DFT results

Calculations on Ba4SbSe2 (I41/amd, tetragonal) with r²SCAN+rVV10 yield a minimum Ba–Se interatomic distance of 3.21 Å and a minimum Ba–Sb interatomic distance of 3.43 Å.
Calculations on Y3RuPt2 (P4/mmm) with r²SCAN yield a minimum Y–Ru interatomic distance of 2.95 Å and a minimum Y–Pt interatomic distance of 2.99 Å.
With r²SCAN+rVV10, we obtain for ordered Hf0.2Ti0.8Te2 (P-3m1, trigonal) a minimum Ti–Te interatomic distance of 2.77 Å and a minimum Hf–Te interatomic distance of 2.86 Å.
With r²SCAN, we obtain for Ti4Pt2In5 (P2/m, monoclinic) a minimum Ti–Pt interatomic distance of 2.66 Å, a minimum Pt–In interatomic distance of 2.81 Å and a minimum Ti–In interatomic distance of 2.95 Å.
With r²SCAN, we obtain for ordered LaMg0.5Zn1.5Ga2 (P-4m2, tetragonal) a minimum Zn–Ga interatomic distance of 2.47 Å, a minimum Mg–Ga interatomic distance of 2.66 Å and a minimum La–Zn interatomic distance of 3.28 Å.
Calculations on K2RuONI5 (Pnma, orthorhombic) with r²SCAN+rVV10 yield a minimum O–N interatomic distance of 1.15 Å, a minimum Ru–N interatomic distance of 1.72 Å, a minimum Ru–I interatomic distance of 2.73 Å and a minimum K–I interatomic distance of 3.63 Å.
Calculations on V3Cr2B6 (Cmmm, orthorhombic) with r²SCAN yield a closest B–B contact distance of 1.73 Å, a minimum Cr–B interatomic distance of 2.17 Å and a minimum V–B interatomic distance of 2.20 Å.
Calculations on CaPd3As (Imma) with r²SCAN yield a minimum Pd–As interatomic distance of 2.44 Å and a minimum Ca–Pd interatomic distance of 2.89 Å.
With r²SCAN, we obtain for PuCoGa (P-62m, hexagonal) a minimum Co–Ga interatomic distance of 2.54 Å and a minimum Pu–Co interatomic distance of 2.82 Å.
Calculations on Cs2VBr5Cl (Fmm2, orthorhombic) with r²SCAN+U+rVV10 yield a minimum V–Cl interatomic distance of 2.30 Å, a minimum V–Br interatomic distance of 2.49 Å and a minimum Cs–Br interatomic distance of 3.70 Å.
With r²SCAN, we obtain for Ba3Pt2Sn7 (Cmmm) a minimum Pt–Sn interatomic distance of 2.67 Å and a minimum Ba–Sn interatomic distance of 3.44 Å.
Calculations on Ti5Rh3 (Im-3m, cubic) with r²SCAN yield a minimum Ti–Rh interatomic distance of 2.69 Å and a closest Ti–Ti contact distance of 2.69 Å.
With r²SCAN+rVV10, we obtain for K2Er2NpSe6 (C2/m) a minimum Np–Se interatomic distance of 2.83 Å, a minimum Er–Se interatomic distance of 2.84 Å and a minimum K–Se interatomic distance of 3.28 Å.
With r²SCAN+rVV10, we obtain for TlCuAsCl6 (C2) a minimum Cu–Cl interatomic distance of 2.23 Å, a minimum As–Cl interatomic distance of 2.26 Å and a minimum Tl–Cl interatomic distance of 3.09 Å.
With r²SCAN+U, we obtain for Ba2MgPuO6 (Fm-3m, cubic) a minimum Pu–O interatomic distance of 2.06 Å, a minimum Mg–O interatomic distance of 2.11 Å and a minimum Ba–O interatomic distance of 2.95 Å.
Calculations on Pb6Bi2Po2S7 (R-3m, rhombohedral) with r²SCAN+rVV10 yield a minimum Pb–S interatomic distance of 2.97 Å, a minimum Bi–S interatomic distance of 3.01 Å and a minimum Bi–Po interatomic distance of 3.09 Å.
Calculations on Au2GaBi2 (C2/m, monoclinic) with r²SCAN yield a minimum Au–Ga interatomic distance of 2.56 Å and a minimum Au–Bi interatomic distance of 2.97 Å.
Calculations on Hf4CoNi3 (Pmm2, orthorhombic) with r²SCAN yield a closest Ni–Ni contact distance of 2.60 Å, a minimum Hf–Co interatomic distance of 2.64 Å and a minimum Hf–Ni interatomic distance of 2.64 Å.
With r²SCAN, we obtain for CuTaO3 (R-3, rhombohedral) a minimum Ta–O interatomic distance of 1.94 Å and a minimum Cu–O interatomic distance of 2.05 Å.
Calculations on Ca4LaTe5 (I4/mmm, tetragonal) with r²SCAN+rVV10 yield a minimum Ca–Te interatomic distance of 3.16 Å and a minimum La–Te interatomic distance of 3.18 Å.
Calculations on CeY2PuP4 (P2/m, monoclinic) with r²SCAN yield a minimum Y–P interatomic distance of 2.85 Å, a minimum Pu–P interatomic distance of 2.88 Å and a minimum Ce–P interatomic distance of 2.91 Å.
With r²SCAN, we obtain for Nb4AuGaC2 (P-6m2, hexagonal) a minimum Nb–C interatomic distance of 2.17 Å, a minimum Nb–Ga interatomic distance of 2.83 Å and a minimum Nb–Au interatomic distance of 2.90 Å.
With r²SCAN+rVV10, we obtain for C20H14F2 (P21/c, monoclinic) a minimum C–H interatomic distance of 1.08 Å, a minimum C–F interatomic distance of 1.36 Å and a closest C–C contact distance of 1.37 Å.
Calculations on tetragonal Ru2Si3 (P-4c2, tetragonal) with r²SCAN yield a minimum Ru–Si interatomic distance of 2.30 Å.
With r²SCAN, we obtain for Ca3In2(SeO3)6 (R-3c, rhombohedral) a minimum Se–O interatomic distance of 1.67 Å, a minimum In–O interatomic distance of 2.15 Å and a minimum Ca–O interatomic distance of 2.42 Å.
Calculations on Y5Sc4Al4 (C2/m) with r²SCAN yield a minimum Sc–Al interatomic distance of 2.84 Å and a minimum Y–Al interatomic distance of 3.06 Å.
Calculations on CoGa2 (Cmcm, orthorhombic) with r²SCAN yield a minimum Co–Ga interatomic distance of 2.36 Å.
With r²SCAN, we obtain for Cu2SiS3 (Imm2, orthorhombic) a minimum Si–S interatomic distance of 2.10 Å and a minimum Cu–S interatomic distance of 2.27 Å.
With r²SCAN, we obtain for BaCaSn (Pnma) a minimum Ca–Sn interatomic distance of 3.25 Å and a minimum Ba–Sn interatomic distance of 3.61 Å.
Calculations on RhPtCuAl (F-43m, cubic) with r²SCAN yield a minimum Pt–Cu interatomic distance of 2.58 Å, a minimum Rh–Al interatomic distance of 2.58 Å and a minimum Rh–Cu interatomic distance of 2.58 Å.
Calculations on Ca3Au8Sn (R3m, rhombohedral) with r²SCAN yield a closest Au–Au contact distance of 2.77 Å, a minimum Ca–Au interatomic distance of 3.15 Å and a minimum Au–Sn interatomic distance of 3.25 Å.
With r²SCAN+U+rVV10, we obtain for KNa2MnBr6 (P1, triclinic) a minimum Mn–Br interatomic distance of 2.50 Å, a minimum Na–Br interatomic distance of 2.79 Å and a minimum K–Br interatomic distance of 3.08 Å.